hexagonal Tm2BaO4 (#174), H at an interstitial site (H_i) | r2SCAN, against HSE06's band edges (remark: 4f levels left out) | defect's donor level, below the conduction-band bottom: 0.72 eV | defect's deepest level, from the nearer band edge: 0.72 eV | defect's acceptor level, above the valence-band top: 3.29 eV | formation energy of interstitial H⁺ at the valence-band top, from H2 gas: -1.67 eV
triclinic NbTeSeBr2 (#2), H at an interstitial site (H_i) | r2SCAN+rVV10, against HSE06's band edges | defect's donor level, below the conduction-band bottom: 1.21 eV | defect's acceptor level, above the valence-band top: 0.71 eV | defect's deepest level, from the nearer band edge: 0.71 eV | formation energy of interstitial H⁺ at the valence-band top, from H2 gas: 1.33 eV
LBO (LiB3O5) (Pna21), interstitial H | r2SCAN, against HSE06's band edges | defect's donor level, below the conduction-band bottom: 4.11 eV | defect's acceptor level, above the valence-band top: 4.24 eV | defect's deepest level, from the nearer band edge: 4.11 eV | formation energy of interstitial H⁺ at the valence-band top, from H2 gas: -2.05 eV
tetragonal CdBe3Po4 (#121), H at an interstitial site (H_i) | r2SCAN, against HSE06's band edges | defect's donor level, below the conduction-band bottom: 1.28 eV | defect's acceptor level, above the valence-band top: 0.33 eV | defect's deepest level, from the nearer band edge: 0.33 eV | formation energy of interstitial H⁺ at the valence-band top: 1.43 eV
tetragonal silicon(IV) sulfide (#137), P at the S position (PS) | r2SCAN+rVV10, against HSE06's band edges | defect's donor level, below the conduction-band bottom: 1.73 eV | dopant acceptor level above the valence-band top: 1.83 eV | defect's deepest level, from the nearer band edge: 0.84 eV
perovskite strontium hafnium sulfide (#62), Na at the Sr position (NaSr) | r2SCAN, against HSE06's band edges | defect's donor level, below the conduction-band bottom: 1.87 eV | dopant acceptor level above the valence-band top: 0.45 eV | defect's deepest level, from the nearer band edge: 0.45 eV
WPN (P63mc), interstitial H | r2SCAN, against HSE06's band edges | defect's donor level, below the conduction-band bottom: 0.13 eV | defect's acceptor level, above the valence-band top: 1.39 eV | defect's deepest level, from the nearer band edge: 0.13 eV | formation energy of interstitial H⁺ at the valence-band top: 1.49 eV
hexagonal CdMg3Te4 (#194), H at an interstitial site (H_i) | a hydrogen-like model (on r2SCAN+rVV10's band mass) (remark: a hydrogen-like estimate) | defect's donor level, below the conduction-band bottom: 0.01 eV | defect's deepest level, from the nearer band edge: 0.01 eV
BeAl2SiN4 (I-42m), interstitial Cu | a hydrogen-like model (on r2SCAN's band mass) (remark: a hydrogen-like estimate) | defect's donor level, below the conduction-band bottom: 0.07 eV
trigonal Be2MgTe2Se (#156), H at an interstitial site (H_i) | r2SCAN+rVV10, against HSE06's band edges | defect's donor level, below the conduction-band bottom: 2.54 eV | defect's acceptor level, above the valence-band top: 0.55 eV | defect's deepest level, from the nearer band edge: 0.55 eV | formation energy of interstitial H⁺ at the valence-band top: 1.43 eV
trigonal Nb8GaLi7O16 (#164), H at an interstitial site (H_i) | r2SCAN, against HSE06's band edges | defect's donor level, below the conduction-band bottom: 1.19 eV | defect's acceptor level, above the valence-band top: 0.75 eV | defect's deepest level, from the nearer band edge: 0.75 eV
akimotoite (magnesium metasilicate), F at an interstitial site (F_i) | r2SCAN, against HSE06's band edges | defect's donor level, below the conduction-band bottom: 5.31 eV | defect's acceptor level, above the valence-band top: 2.83 eV | defect's deepest level, from the nearer band edge: 2.83 eV
trigonal TiGe2O6 (#162), F at an interstitial site (F_i) | r2SCAN, against HSE06's band edges | defect's donor level, below the conduction-band bottom: 1.37 eV | defect's acceptor level, above the valence-band top: 2.38 eV | defect's deepest level, from the nearer band edge: 1.37 eV
orthorhombic Be2HgTe3 (#31), H at an interstitial site (H_i) | r2SCAN+rVV10, against HSE06's band edges | defect's donor level, below the conduction-band bottom: 1.33 eV | defect's acceptor level, above the valence-band top: 0.27 eV | defect's deepest level, from the nearer band edge: 0.27 eV | formation energy of interstitial H⁺ at the valence-band top: 1.46 eV
monoclinic TiAl2ZnN4 (#7), Ni at the Ti position (NiTi) | r2SCAN, against HSE06's band edges | defect's donor level, below the conduction-band bottom: 3.54 eV | defect's acceptor level, above the valence-band top: 1.22 eV | depth of Ni's deepest level: 1.36 eV
monoclinic B3AsP2 (#9), H at an interstitial site (H_i) | r2SCAN, against HSE06's band edges | defect's donor level, below the conduction-band bottom: 1.06 eV | defect's deepest level, from the nearer band edge: 0.83 eV | defect's acceptor level, above the valence-band top: 1.50 eV | formation energy of interstitial H⁺ at the valence-band top: 2.24 eV
rhombohedral La4Ba3O9 (#146), Ca at the La position (CaLa) | r2SCAN, against HSE06's band edges | defect's donor level, below the conduction-band bottom: 3.64 eV | defect's deepest level, from the nearer band edge: 0.73 eV | defect's acceptor level, above the valence-band top: 0.73 eV
monoclinic NbS2Br2 (#12), H at an interstitial site (H_i) | r2SCAN+rVV10, against HSE06's band edges | defect's donor level, below the conduction-band bottom: 1.70 eV | defect's acceptor level, above the valence-band top: 1.06 eV | defect's deepest level, from the nearer band edge: 1.06 eV | formation energy of interstitial H⁺ at the valence-band top: 1.17 eV
ferroelectric LN, H at an interstitial site (H_i) | r2SCAN, against HSE06's band edges | defect's donor level, below the conduction-band bottom: 0.71 eV | defect's deepest level, from the nearer band edge: 0.71 eV | formation energy of interstitial H⁺ at the valence-band top, from H2 gas: -2.62 eV
α-PbO2-type stannic oxide, N at the O position (NO) | r2SCAN+rVV10, against HSE06's band edges | defect's donor level, below the conduction-band bottom: 1.84 eV | dopant acceptor level above the valence-band top: 2.90 eV | defect's deepest level, from the nearer band edge: 1.37 eV
tetragonal caesium azide (#140), C at the N position (CN) | r2SCAN+rVV10, against HSE06's band edges | defect's donor level, below the conduction-band bottom: 4.77 eV | defect's acceptor level, above the valence-band top: 2.20 eV | defect's deepest level, from the nearer band edge: 2.20 eV | peak energy of the acceptor's emission: 2.58 eV | defect's classical barrier to capture: 2.53 eV
monoclinic Al2Ag2TeS3 (#5), H at an interstitial site (H_i) | r2SCAN, against HSE06's band edges | defect's donor level, below the conduction-band bottom: 1.01 eV | defect's deepest level, from the nearer band edge: 1.01 eV | defect's acceptor level, above the valence-band top: 1.59 eV | formation energy of interstitial H⁺ at the valence-band top: 0.26 eV
orthorhombic GePBr (#62), Si at the P position (SiP) | r2SCAN+rVV10, against HSE06's band edges | defect's donor level, below the conduction-band bottom: 1.58 eV | defect's acceptor level, above the valence-band top: 1.45 eV | defect's deepest level, from the nearer band edge: 1.18 eV | peak energy of the acceptor's emission: 1.09 eV | defect's classical barrier to capture: 0.82 eV
tetragonal SnIn4Se4 (#82), H at an interstitial site (H_i) | r2SCAN+rVV10, against HSE06's band edges | defect's donor level, below the conduction-band bottom: 0.22 eV | defect's acceptor level, above the valence-band top: 1.09 eV | defect's deepest level, from the nearer band edge: 0.22 eV | formation energy of interstitial H⁺ at the valence-band top: 0.57 eV